Calculated properties

crystal, symmetry, system, method, volume per atom [A^3/atom]
Ta₄MoWCo₂, P4/mmm, biaxially strained by +1.5% in the (110) plane, EAM (force field), 16